Simulation summary

LDA on r2SCAN+rVV10 geometries predicts that ferroelectric orthorhombic (Pca2_1) Hf<sub>0.5</sub>Zr<sub>0.5</sub>O<sub>2</sub>(111) sandwiched between short-circuited Rh(111) electrodes (6 cation planes thick, ordered alloy, fcc Rh strained to fit the film, abrupt single-domain model, polarization counted from cubic fluorite, with 1/2 F added for each outermost cation at its top interface) (remark: not checked against measurements) has an energy of the up-polarized state relative to the down-polarized state of -0.22 J/m2.